{"compound": "Al(CH3CH(CH2)CH3)Cp adsorbed on Al/Cu-terminated η2-CuAl(001) (axes b < c < a)", "method": "rev-vdW-DF2", "net adsorbate charge (Bader partitioning of the electron density) [e]": 0.21, "ΔΦ (after minus before adsorption) at one adsorbate per 1.48 nm² [eV]": -0.43, "harmonic ν_max of the adsorbate [1/cm]": 3132}
{"compound": "Ti(N(CH3)2)3Cp adsorbed on Si-terminated C54-TiSi2(111) precovered with 13.2 H per nm²", "system": "simulation cell of 1.82 nm² in the surface plane", "method": "rev-vdW-DF2", "remark": "the search may have missed a lower arrangement of the layer; may include a further rebuilding of the surface", "net adsorbate charge (Bader partitioning of the electron density) [e]": 0.00, "ΔWF on adsorption [eV]": -0.29, "harmonic ν_max of the adsorbate [1/cm]": 3149}
{"compound": "Al(CH3CH(CH2)CH3) adsorbed on Al/Cu-terminated θ-CuAl2(101)", "method": "rev-vdW-DF2", "net adsorbate charge (Bader partitioning of the electron density) [e]": 0.43, "ΔΦ (after minus before adsorption) at one adsorbate per 1.41 nm² [eV]": -0.16, "harmonic ν_max of the adsorbate [1/cm]": 3003}
{"compound": "Hf(N(CH3)2)3(NH) adsorbed on Hf/N-terminated HfN(100)", "method": "rev-vdW-DF2", "net adsorbate charge (Bader partitioning of the electron density) [e]": -1.02, "ΔΦ (after minus before adsorption) at one adsorbate per 1.54 nm² [eV]": 0.03, "harmonic ν_max of the adsorbate [1/cm]": 3421}
{"compound": "HfCp2Me2 adsorbed on bare Ru(0001)", "system": "molecular adsorption, coverage 0.99 nm⁻²", "method": "r2SCAN+rVV10", "remark": "partly dissociated, with a bond stretched by over 18%", "Bader net charge on the adsorbed molecule or its fragments [e]": -0.25, "adsorbate-induced work-function shift, Δφ [eV]": -1.90}
{"compound": "HBr at the mono-F-terminated Si(111) surface, one F per topmost Si", "system": "molecular adsorption, coverage 0.87 nm⁻²", "method": "r2SCAN+rVV10", "remark": "an idealized termination", "Bader net charge on the adsorbed molecule or its fragments [e]": 0.02, "adsorption-induced change in vacuum level, ΔE_vac [eV]": -0.08}
{"compound": "CH2OH adsorbed on Mo(110) with a precoverage of 1.7 C6H6 nm⁻²", "system": "simulation cell of 1.75 nm² in the surface plane", "method": "rev-vdW-DF2", "net adsorbate charge (Bader partitioning of the electron density) [e]": -0.57, "ΔWF on adsorption [eV]": -0.10, "harmonic ν_max of the adsorbate [1/cm]": 3473}
{"compound": "BCl3 on the bare GaP(110) surface", "system": "molecular adsorption, coverage 0.80 nm⁻²", "method": "r2SCAN+rVV10", "Bader net charge on the adsorbed molecule or its fragments [e]": -0.39, "adsorption-induced change in vacuum level, ΔE_vac [eV]": 0.30}
{"compound": "COOH adsorbed on Rh(211) with a precoverage of 9.4 CO nm⁻²", "system": "simulation cell of 1.07 nm² in the surface plane", "method": "rev-vdW-DF2", "remark": "the layer rearranges into a higher form than its reference, and a lower one may exist", "net adsorbate charge (Bader partitioning of the electron density) [e]": -0.12, "ΔWF on adsorption [eV]": -0.09, "harmonic ν_max of the adsorbate [1/cm]": 3223}
{"compound": "WF6 on alpha-cristobalite SiO2(101) bearing 4.9 surface Si-H bonds per nm²", "system": "molecular adsorption, coverage 0.61 nm⁻²", "method": "r2SCAN+rVV10", "Bader net charge on the adsorbed molecule or its fragments [e]": -0.02, "adsorption-induced change in vacuum level, ΔE_vac [eV]": 0.01}
{"compound": "NiCp(NO) adsorbed on Ni/Si-terminated NiSi(111) precovered with 5.2 Cl per nm²", "system": "simulation cell of 1.16 nm² in the surface plane", "method": "rev-vdW-DF2", "remark": "the layer rearranges into a higher form than its reference, and a lower one may exist; the search may have missed a lower arrangement of the layer", "net adsorbate charge (Bader partitioning of the electron density) [e]": -1.80, "ΔWF on adsorption [eV]": -0.65, "harmonic ν_max of the adsorbate [1/cm]": 3184}
{"compound": "SiMe3F adsorbed on bare monoclinic ZrO2(-111)", "system": "molecular adsorption, coverage 0.75 nm⁻²", "method": "r2SCAN+rVV10", "remark": "at best metastable, as a reacted form is lower in r2SCAN+rVV10", "Bader net charge on the adsorbed molecule or its fragments [e]": 0.00, "adsorption-induced change in vacuum level, ΔE_vac [eV]": -0.82}
{"compound": "NH2 adsorbed on Ir(111) with a precoverage of 2.9 PF3 nm⁻²", "system": "simulation cell of 1.03 nm² in the surface plane", "method": "rev-vdW-DF2", "net adsorbate charge (Bader partitioning of the electron density) [e]": -0.18, "ΔWF on adsorption [eV]": -0.33, "harmonic ν_max of the adsorbate [1/cm]": 3429}
{"compound": "MeOH adsorbed on fluorinated anatase TiO2(001), with 4.7 terminal F per nm²", "system": "molecular adsorption, coverage 0.78 nm⁻²", "method": "r2SCAN+rVV10", "remark": "the real surface's reconstruction is left out", "Bader net charge on the adsorbed molecule or its fragments [e]": 0.12, "adsorption-induced change in vacuum level, ΔE_vac [eV]": -0.92}
{"compound": "HCN adsorbed on Al/Co-terminated CoAl(110) precovered with 2.2 I per nm²", "system": "0.91 nm² cell", "method": "rev-vdW-DF2", "net adsorbate charge (Bader partitioning of the electron density) [e]": -1.36, "ΔWF on adsorption [eV]": -0.24, "harmonic ν_max of the adsorbate [1/cm]": 2983}
{"compound": "CH adsorbed on (100)-oriented CoSi with Co/Si termination after predeposition of 15.4 Si atoms/nm²", "system": "simulation cell of 1.17 nm² in the surface plane", "method": "rev-vdW-DF2", "net adsorbate charge (Bader partitioning of the electron density) [e]": -1.88, "ΔWF on adsorption [eV]": -0.20, "harmonic ν_max of the adsorbate [1/cm]": 2989}